First-principles data

r2SCAN meta-GGA predicts that Lu at the Sc position in scandium platinum germanide Sc₂Pt₅Ge (Pbam) (sublattice concentration 1/8) has a density of states within about 0.4 eV of the Fermi level of 0.514 states/eV per atom.
HSE06 hybrid DFT gives P at the N position (site 4 of 4) in zirconium titanium nitride ZrTi₂N₃ (P3̄m1) (sublattice concentration 1/24) a density of states within about 0.4 eV of the Fermi level of 0.301 states/eV per atom.
HSE06 hybrid DFT gives a neutral missing Ge atom (site 2 of 4) in tin germanide Sn₃Ge₂ (C2) (30-atom host supercell) a density of states within about 0.4 eV of the Fermi level of 0.201 states/eV per atom.
r2SCAN meta-GGA predicts that Ba₆Au₃Cu₉Zn₂As₁₀ (P1) (middle impurity pair) has a density of states within about 0.4 eV of the Fermi level of 0.262 states/eV per atom.
r2SCAN+SOC predicts that the Mg-Ga-Al compound MgGa₂Al₂ (I4/mmm) (remark: doubtful) has a density of states within about 0.4 eV of the Fermi level of 0.252 states/eV per atom.
r2SCAN meta-GGA predicts that VTc (Pm-3m) has a density of states within about 0.4 eV of the Fermi level of 0.503 states/eV per atom.
SOGGA gives Ni at the Si position in barium cobalt silicide BaCo₂Si₂ (I4/mmm) (sublattice concentration 1/10) (remark: doubtful: this method may have relaxed the cell to another structure than the given one) a density of states within about 0.4 eV of the Fermi level of 0.685 states/eV per atom.
r2SCAN meta-GGA gives Ir3PtCu4 (C2/m) a density of states within about 0.4 eV of the Fermi level of 1.064 states/eV per atom.